Compound; System; Method; Remark; Result
HBr on the 2×1 Si(100) surface, each dimer half OH- and half H-terminated, with the OH ends all on one side of the row; non-dissociative adsorption, θ = 0.85 nm⁻²; HSE06-D3//r²SCAN+rVV10; "not checked against measurements; at best metastable, as a reacted form is lower in r2SCAN+rVV10"; adsorbate binding energy Eb (more negative = stronger binding) -0.51 eV
CH₂CO on the (10-15) surface of ruthenium; -; rev-vdW-DF2; this method missed its lab check; "adsorption energy ΔE_ads (exothermic negative) -2.38 eV; formation energy relative to CH₄(g), H₂O(g) and H₂(g) 1.48 eV"